| Crystal | Space group | System | Functional | Remark | Result |
|---|---|---|---|---|---|
| tetragonal Na2CaNI | P4/mmm, #123 | - | DFT (PBE) | doubtful | arithmetic mean of the Voigt and Reuss shear moduli 23.66 GPa; VRH Young's modulus 56.92 GPa; elastic constant C11 48.72 GPa; elastic constant C12 13.69 GPa; elastic constant C13 18.35 GPa; elastic constant C33 109.8 GPa |
| orthorhombic V2SnO5 | Cmc2_1, #36 | - | DFT (r2SCAN) | - | maximum site-projected spin moment 1.800 Bohr magnetons |
| trigonal Mn2CuSSe2 | P3m1, #156 | - | DFT (PBEsol) | - | mass density 6.106 g/cm3; mean nearest-neighbour (NN) spacing 2.491 Å; a-axis length 3.591 Å; cell length c 8.852 Å; average Cu-site bond length (3 nearest neighbors) 2.408 Å |
| YLuScAlO6 | R3 | on the lattice of LuInScAlO6 | DFT (PBEsol) | - | calculated min. direct gap 4.517 eV |
| monoclinic NaCrO2 (sodium chromite) | C2/m, #12 | uniaxially strained by +1.5% along [001] | MACE-MPA-0 (machine-learned potential) | - | energy difference ΔE with respect to the unstrained lattice 1.391 meV per atom; σ (uniaxial, tension positive) 2.636 GPa |
| monoclinic ordered In0.5Ga0.5P0.625As0.375 | Cm, #8 | Cm ordering, 50% unlike pairs | DFT-LDA | doubtful: it includes the strain energy of another functional's geometry | E_f -0.25 eV atom⁻¹ |
| orthorhombic HfZr3Ti2N6 | Amm2, #38 | under biaxial strain of +3% in the (001) plane, other dimensions fixed | DFT (PBEsol) | - | density of states N(E) averaged over approximately E_F ± 0.4 eV 0.391 states/eV per atom; energy difference ΔE with respect to the unstrained lattice 39.05 meV per atom; ⟨σ_∥⟩ (tension positive) 17.31 GPa |
| rhombohedral Li2HfWO6 | R3, #146 | lattice fixed to that of Li2TiWO6 | HSEsol | - | calculated VBM–CBM gap 4.51 eV |
| monoclinic Li4Mg | C2/m, #12 | biaxial ε_∥ = -3%, (001) plane | rev-vdW-DF2 | - | volume 19.7 Å3/atom |
| Ge3As4 | I-43d | - | DFT (PBEsol) | without LO-TO splitting | ω_max(Γ) 262 cm⁻¹ |
| orthorhombic FeCoB2 | Pmn2_1, #31 | uniaxially strained by -1.5% along [010] | CHGNet 0.3.0 (machine-learned potential) | - | volume 7.8 Å3/atom |
| Pb2ZrHfO6 | P4/mmm | - | WC | doubtful | hole conductivity effective mass (directional harmonic mean) 1.671 m_e |
| rhombohedral ordered Sc0.5Ga0.5N | R-3m, #166 | lattice fixed to that of ScAlN2 | DFT-LDA | - | hole conductivity effective mass (directional harmonic mean) 0.612 m_e |
| tetragonal BaPbHf2O6 | P4/mmm, #123 | biaxial ε_∥ = -0.8%, (001) plane | vdW-DF | - | calculated VBM–CBM gap 3.59 eV |
| monoclinic GeSi2N4 | P2_1/m, #11 | at 5 GPa | HSE06@PBE | - | calculated min. direct gap 5.612 eV |
| rhombohedral ordered In0.75Al0.25P | R3m, #160 | - | DFT (PBEsol) | - | volume 24.1 Å3/atom |
| trigonal ordered AuGa0.5Al0.5O2 | P-3m1, #164 | lattice fixed to that of In2GaAlO4 | DFT (r2SCAN) | doubtful: the gap is so narrow that the bands may be crossed or inverted | calculated min. direct gap 1.470 eV |
| orthorhombic VW3 | Cmmm, #65 | under biaxial strain of +1% in the (001) plane, other dimensions fixed | DFT (PBE) | - | density of states N(E) averaged over approximately E_F ± 0.2 eV 0.500 states/eV per atom; energy difference ΔE with respect to the unstrained lattice 6.252 meV per atom; ⟨σ_∥⟩ (tension positive) 6.184 GPa |
| rhombohedral TiGa3O6 | R3, #146 | lattice fixed to that of TiIn3O6 | DFT (r2SCAN) | - | density of states N(E) averaged over approximately E_F ± 0.2 eV 0.207 states/eV per atom |
| hexagonal HfC (hafnium carbide) | P6_3mc, #186 | biaxial ε_∥ = -0.5%, (0001) plane | DFT (PBE) | - | calculated min. direct gap 0.860 eV |
| rhombohedral ordered Ba0.5Ca0.5F2 | R-3m, #166 | - | DFT (PBEsol) | - | electron band mass 0.50 m_e |
| trigonal ordered W0.25Mo0.75N | P-3m1, #164 | - | PET-MAD-S 1.6 (machine-learned potential) | - | lowest q = 0 optical phonon frequency ν_opt (minus sign if imaginary) 96.32 cm⁻¹ |
| monoclinic In2AlN2As | Pm, #6 | biaxial ε_∥ = +1.6%, (010) plane | revPBE | - | density of states N(E) averaged over approximately E_F ± 0.4 eV 0.152 states/eV per atom |
| CdHgS2 | P3m1 | -2% uniaxial strain along [11-20] | Stillinger-Weber (force field) | - | energy difference ΔE with respect to the unstrained lattice 2.785 meV per atom; σ (uniaxial, tension positive) -1.782 GPa |